Compound, Case, Method, Remark, "E_th (thermochemical, 0 K) [eV]"
reaction InCl(NH3)(g) + e⁻ → In(NH3)⁺(g) + Cl(g) + 2e⁻, -, B2GP-PLYP-D3(BJ)//ωB97X-D3(BJ), not checked against measurements, 9.43
the gas-phase dissociative electron attachment e⁻ + SnMe3(NHtBu) → SnMe2(NHtBu) + CH3⁻, -, ωB97M-V//ωB97X-D3(BJ), not checked against measurements, 2.83
gas-phase ion-pair formation e⁻ + Ir(Me-amd)(CO) → Ir(Me-amd)⁻ (rearranged) + CO⁺ + e⁻, "Me-amd: N,N'-dimethylacetamidinato", B2GP-PLYP-D3(BJ)//ωB97X-D3(BJ), "not checked against measurements; includes a large, rough spin-orbit shift; spin-contaminated", 16.80
dissociative electron attachment to gas-phase Zn(CF3)2 producing Zn(CF3)⁻ and CF3, -, r2SCAN-D4//ωB97X-D3(BJ), not checked against measurements, 1.19
dissociative electron attachment to gas-phase Ge(SiH3)4 producing Ge(SiH3)3⁻ and SiH3, -, B2GP-PLYP-D3(BJ)//ωB97X-D3(BJ), not checked against measurements, 0.55
"dissociative attachment of a free electron to GeO2 (gas phase, products GeO⁻ and O)", -, B2GP-PLYP-D3(BJ)//ωB97X-D3(BJ), not checked against measurements, 2.77
the gas-phase dissociative ionization e⁻ + BCl2(OMe) → BCl2⁺ + OCH3 + 2 e⁻, -, CCSD(T)//ωB97X-D3(BJ), not checked against measurements, 13.21
the gas-phase dissociative electron attachment e⁻ + Ga(O2CH) → Ga⁻ + O2CH, -, r2SCAN-D4//ωB97X-D3(BJ), not checked against measurements; an atom's spin-orbit lowering may be too small, 4.11
gas-phase dissociative electron attachment e⁻ + WCl5(NHMe) → WCl5⁻ + NHMe, -, ωB97M-V//ωB97X-D3(BJ), not checked against measurements; far from the other functionals, -1.54
dissociative electron attachment to gas-phase Ga(SiH3)2 producing Ga(SiH3)⁻ and SiH3, -, ωB97M-V//ωB97X-D3(BJ), not checked against measurements, 0.85
reaction GeClI3(g) + e⁻ → GeI3⁺(g) + Cl(g) + 2e⁻, -, B2GP-PLYP-D3(BJ)//ωB97X-D3(BJ), not checked against measurements, 10.99
gas-phase dissociative ionization e⁻ + SiH2(NEtMe) → SiH2⁺ + NEtMe + 2 e⁻, -, B2GP-PLYP-D3(BJ)//ωB97X-D3(BJ), not checked against measurements, 11.92
the gas-phase ion-pair formation e⁻ + CoCl(NH2) → Co(NH2)⁺ + Cl⁻ + e⁻, -, r2SCAN-D4//ωB97X-D3(BJ), not checked against measurements; an electronic state is unsure, 8.28
gas-phase ion-pair formation e⁻ + SeH(NEtMe) → Se(NEtMe)⁺ + H⁻ + e⁻, -, PBE0-D3(BJ)//ωB97X-D3(BJ), not checked against measurements, 9.67
reaction In(OH)3(g) + e⁻ → In(OH)2(g) + OH⁻(g), -, CCSD(T)//ωB97X-D3(BJ), not checked against measurements, 1.83
electron-impact ion-pair formation from gas-phase SeOF4 giving SeF4⁺ and O⁻, -, PBE0-D3(BJ)//ωB97X-D3(BJ), not checked against measurements, 12.67
electron-attachment-induced ligand dissociation of gaseous SnF4(py) into SnF4⁻ and py, py: pyridine, B2GP-PLYP-D3(BJ)//ωB97X-D3(BJ), not checked against measurements, -1.11
gas-phase dissociative ionization e⁻ + SiH2(OEt)2 → SiH(OEt)2 + H⁺ + 2 e⁻, -, r2SCAN-D4//ωB97X-D3(BJ), not checked against measurements, 17.42
dissociative electron attachment to gas-phase Co(OH)2 producing Co(OH)⁻ and OH, -, ωB97M-V//ωB97X-D3(BJ), not checked against measurements, 3.17
gas-phase dissociative ionization e⁻ + IrCp(C2Me2)(CO) → IrCp(CO) + MeC≡CMe⁺ + 2 e⁻, C2Me2: 2-butyne, ωB97M-V//ωB97X-D3(BJ), not checked against measurements; a ground state's spin is unsure, 11.69
gas-phase dissociative electron attachment e⁻ + AlH2(OtBu) → AlH2 + OtBu⁻, -, PBE0-D3(BJ)//ωB97X-D3(BJ), not checked against measurements, 3.07
gas-phase dissociative ionization e⁻ + AlMeBr → AlMe + Br⁺ + 2 e⁻, -, ωB97M-V//ωB97X-D3(BJ), not checked against measurements, 14.47
the gas-phase dissociative ionization e⁻ + Ti(OH) → Ti⁺ + OH + 2 e⁻, -, B2GP-PLYP-D3(BJ)//ωB97X-D3(BJ), not checked against measurements; a ground state's spin is unsure, 11.17
reaction C2H2(g) + e⁻ → H⁺(g) + C2H⁻(g) + e⁻, parent molecule: acetylene, ωB97M-V//ωB97X-D3(BJ), not checked against measurements, 16.12
gas-phase dissociative ionization e⁻ + AcOEt → CH3CH2OCO⁺ + CH3 + 2 e⁻, parent molecule: ethyl acetate, PBE0-D3(BJ)//ωB97X-D3(BJ), -, 10.99
gas-phase electron-impact dissociative ionization e + V(OH)2 → V(OH)⁺ + OH + 2e, -, B2GP-PLYP-D3(BJ)//ωB97X-D3(BJ), not checked against measurements, 11.99
gas-phase dissociative electron attachment e⁻ + Ga(NEtMe)2 → Ga(NEtMe) + NEtMe⁻, -, ωB97M-V//ωB97X-D3(BJ), not checked against measurements, 0.37
"dissociative attachment of a free electron to WSF4 (gas phase, products WSF3⁻ and F)", -, CCSD(T)//ωB97X-D3(BJ), not checked against measurements, 2.98
gas-phase dissociative ionization e⁻ + MoO2Cl(OtBu) → MoOCl(OtBu) + O⁺ + 2 e⁻, -, ωB97M-V//ωB97X-D3(BJ), not checked against measurements, 19.86
gas-phase ion-pair formation e⁻ + Zn(OtBu) → Zn⁺ + OtBu⁻ + e⁻, -, CCSD(T)//ωB97X-D3(BJ), not checked against measurements, 8.98
gas-phase dissociative ionization e⁻ + RhCp(PMe3) → RhCp + PMe3⁺ + 2 e⁻, -, r2SCAN-D4//ωB97X-D3(BJ), not checked against measurements; a ground state's spin is unsure, 9.74
dissociative electron attachment to gas-phase NHBr2 giving NHBr⁻ (a weakly bound complex of fragments) + Br, -, PBE0-D3(BJ)//ωB97X-D3(BJ), not checked against measurements, 0.08